free-standing (110) slab of tetragonal (P42/nmc) Hf0.5Zr0.5O2 with 6 cation layers, 3 H2O adsorbed on each side of the slab per 26 Å² cell, Hf and Zr on alternating planes, indexed to a 3.6 × 3.6 × 5.2 Å bulk cell; r2SCAN on r2SCAN+rVV10 geometries (remark: the same calculation in r2SCAN+rVV10 missed its lab check); surface energy γ (mean of both faces, relative to the crystal and free H2O at 0 K): -0.60 J/m²; adsorption energy per H2O relative to the bare film (negative if favorable): -1.373 eV